| compound | system | functional | remark | result |
|---|---|---|---|---|
| Bi adatom on free-standing 1H-MoS$_{2}$ monolayer with a θ = 21.8° 5-7 tilt GB featuring Mo-Mo bonds | - | RPBE on r²SCAN+rVV10 geometries | the same calculation in r2SCAN+rVV10 missed its lab check | binding energy (at its deepest site, against the free atom, positive if bound) 1.09 eV; energy relative to the free atom (at the transition state for passing through) 2.85 eV; energy relative to an adatom on the pristine sheet (at its deepest site) -1.14 eV; energy relative to an adatom on the pristine sheet (at the transition state for passing through) 2.80 eV |
| amorphous Ga-Zn-O with Ga:Zn = 1:5 | Zn atom (bonded to 3 O and 1 H; to 4 O without the defect; 1.80 Å from the defect) at interstitial H (charge -1; as H on metal; nearest metals Zn at 1.6 Å, Zn at 1.8 Å, Zn at 2.6 Å, Ga at 2.9 Å and Zn at 3.2 Å) | HSE06 on r²SCAN geometries | such values missed their lab check; a learned potential made the glass; usually not the lowest form at this charge | quadrupole coupling C_Q of ⁶⁷Zn 42.7 MHz |
| S substituting for Al at the coincidence interface of Al-terminated θ-CuAl2(001) with Ti(0001) | 1 solute per 1.08 nm², 3:15 surface unit cell match, twist angle 15°, Ti strain 0.1% and -3.6% | RPBE | not checked against measurements; an idealized interface, with no sites tried inside the Ti; the partner has distorted; a lower, rearranged form isn't counted; the interface was relaxed in a higher electronic state; the solute relaxes over 1 Å off that site | segregation energy from a substitutional site in bulk CuAl2 (negative if bound) (most stable site) -1.72 eV |
| 4H-silicon carbide | Ir on the Si site, Wyckoff 2b site, 4-fold coordinated by C, mean neighbour distance 1.89 Å | DD-RSH-CAM | spin-orbit coupling matters here, and is left out; less sure for a partly filled d or f shell | transition level above valence band (+1/0) 1.91 eV; transition level below conduction band (+1/0) 1.43 eV; transition level above valence band (0/-1) 2.45 eV; transition level below conduction band (0/-1) 0.88 eV; transition level above valence band (-1/-2) 2.90 eV; transition level below conduction band (-1/-2) 0.44 eV |
| sinoite (disilicon dinitride oxide) | Ti interstitial defect | DD-RSH-CAM | a lower state may be missing; less sure for a partly filled d or f shell; the carriers may be the host's own; a charge may not be stable; the host's gap may be too wide; the guest may have taken a host atom's site; this method missed its lab check | transition level above valence band (-2/-3) 7.07 eV; transition level below conduction band (-2/-3) 1.03 eV |
| gaseous SnOCl | name: chlorooxotin | binary-encounter-Bethe (BEB) theory on Hartree-Fock orbitals with an ωB97M-V threshold | not checked against measurements | total electron-impact ionization cross section at 12 eV 0.253 Å²; total electron-impact ionization cross section at 15 eV 1.27 Å²; total electron-impact ionization cross section at 20 eV 3.23 Å²; total electron-impact ionization cross section at 30 eV 5.75 Å²; total electron-impact ionization cross section at 50 eV 7.67 Å²; total electron-impact ionization cross section at 70 eV 8.00 Å² |
| an isolated pair of neutral La and Bi atoms | lowest electronic state found, head-on collision, by centre-of-mass energy | scalar-relativistic PBE0 | not checked against measurements; lacks spin-orbit coupling, which matters here | distance of closest approach (at 1 eV) 2.246 Å; distance of closest approach (at 3 eV) 2.150 Å; distance of closest approach (at 10 eV) 1.949 Å; distance of closest approach (at 30 eV) 1.686 Å; distance of closest approach (at 100 eV) 1.352 Å |
| gas-phase dissociative electron attachment e⁻ + MoCp2Br2 → MoCp2Br + Br⁻ | - | r²SCAN-D4//ωB97X-D3(BJ) | not checked against measurements | thermochemical threshold energy at 0 K -0.90 eV |